Simulation summary

Calculations on orthorhombic Ge2SSe (Pmn21, orthorhombic) ((010) plane strained biaxially by -1%) with rev-vdW-DF2 yield a volume per atom of 21.9 Å^3/atom.
With DFT-LDA, we obtain for trigonal Cu2STe (P3m1, trigonal) a density of states within about 0.2 eV of the Fermi energy of 0.724 states/eV per atom.
Calculations on a sheet of WTe2 (-1.5% biaxial strain in its plane) with DFT (PBE) yield a nearest-neighbor distance averaged over all atoms of 2.735 Å, a separation of the outermost nuclei along the surface normal of 3.679 Å, a minimum distance from W to its nearest neighbors of 2.735 Å and a longest W–X distance (X = first-shell neighbor) of 2.735 Å.
With DFT (PBE), we obtain for rhombohedral CdInAlO4 (R3m, rhombohedral) an average electron effective mass of 0.21 m_e.